Calculated properties

We ran rVV10 on AgNa2SbBr6 (Fm-3m, No. 225) and found that its hole mass (harmonic mean over directions) is 0.316 m_e.